Compound	Space group	Case	Theory	Remark	Change in unrelaxed cleavage energy per Ga atom with respect to the pristine crystal [eV]	σ_max of the rigid traction–separation curve (estimated at the r²SCAN peak position) [GPa]	Relative change in maximum cleavage stress with respect to the pristine crystal, estimated at the separation where the r²SCAN traction peaks [%]
cubic copper	Fm-3m, cubic	brittle cleavage along a (100) sheet of Ga solutes occupying Cu lattice sites, gallium sheet concentration 3.92/nm², equivalent to 1 in every 4 primitive planar cells, neutral supercell, split at an interlayer distance of 1.79 Å	RPBE on rescaled r²SCAN geometries	not checked against measurements	-0.32	16.9	-7.1